Calculated properties

When bis(cyclopentadienyl)dimethylhafnium adsorbed on a full inhibitor layer of bis(dimethylamino)dimethylsilane (bound by SiMe2(NMe2)2 → SiC6H17N2* + ½ H2; 1.9 per nm²) on bare Ru(0001) (1.57 nm² cell) is calculated with r2SCAN+rVV10, the interatomic distance of the closest molecule–inhibitor hydrogen–hydrogen pair is 2.19 Å, the height of the precursor Hf atom above the topmost heavy atom of the undisturbed layer is 2.3 Å and the Bader charge of the adsorbate is 0.00 e.